Calculated properties

monoclinic CuFe2O2(PO4)2 (#14) by r2SCAN+U → density 3.90 g/cm³
tetragonal La5CoSn (#123) by r2SCAN → density 6.86 g/cm³